PBE0-D3(BJ) predicts that gaseous Sn(OH)3 has a μ of 1.90 D, a HOMO energy level of -6.86 eV, a calculated HOMO–LUMO gap of 2.94 eV, a vibrational zero-point energy of 100.0 kJ mol⁻¹, a S°(298 K) of 361 J/(mol K) and a harmonic ν̃ of the most intense IR band of 3885 1/cm.
ωB97M-V without VV10//ωB97X-D3(BJ) gives gaseous SnCl2(OH) (name: dichloro(hydroxo)tin) a dipole moment μ of 2.45 D.
scalar-relativistic r²SCAN predicts that an isolated pair of neutral La and Ta atoms (lowest electronic state found, positive if the Ta end is positive) has an electric dipole moment at an internuclear distance of 0.9 Å of -6.14 D, an electric dipole moment at an internuclear distance of 1 Å of -5.15 D, an electric dipole moment at an internuclear distance of 1.1 Å of -3.81 D, an electric dipole moment at an internuclear distance of 1.2 Å of -1.86 D, an electric dipole moment at an internuclear distance of 1.3 Å of -1.41 D and an electric dipole moment at an internuclear distance of 1.4 Å of -1.60 D.
ωB97M-V without VV10//ωB97X-D3(BJ) predicts that gaseous IrCl4 (name: iridium tetrachloride) has a dipole moment μ of 0.00 D.
rev-vdW-DF2 gives gaseous Cu(C7H11N2)(C5H12Si) (C7H11N2 has SMILES CC([NH-])=CC1=NCCC1, C5H12Si has SMILES C=C[Si](C)(C)C) (from the crystal with space group P21/c, 4 formula units per primitive cell) a μ of 0.55 D, a harmonic wavenumber of the lowest-frequency vibrational mode of 22 1/cm, an average Cu-N bond distance of 1.902 Å and an average Cu-C bond distance of 1.985 Å.
ωB97M-V without VV10//ωB97X-D3(BJ) gives gaseous AsH2Ph (name: phenylarsine) a dipole moment μ of 0.91 D.
scalar-relativistic r²SCAN predicts that a neutral Mn atom interacting with a neutral Y atom in vacuum (lowest state found, positive when the dipole vector (− to +) points toward Y) has an electric dipole moment at an internuclear distance of 1.2 Å of 0.17 D, an electric dipole moment at an internuclear distance of 1.3 Å of 0.43 D, an electric dipole moment at an internuclear distance of 1.4 Å of 0.79 D, an electric dipole moment at an internuclear distance of 1.5 Å of 2.93 D, an electric dipole moment at an internuclear distance of 1.6 Å of 2.93 D and an electric dipole moment at an internuclear distance of 1.8 Å of 0.87 D.
scalar-relativistic r²SCAN gives a neutral Si atom interacting with a neutral Ta atom in vacuum (lowest state found, positive when the dipole vector (− to +) points toward Ta) an electric dipole moment at an internuclear distance of 0.25 Å of 2.36 D, an electric dipole moment at an internuclear distance of 0.3 Å of 1.49 D, an electric dipole moment at an internuclear distance of 0.35 Å of 0.82 D, an electric dipole moment at an internuclear distance of 0.4 Å of 3.23 D, an electric dipole moment at an internuclear distance of 0.45 Å of 1.75 D and an electric dipole moment at an internuclear distance of 0.5 Å of 3.04 D.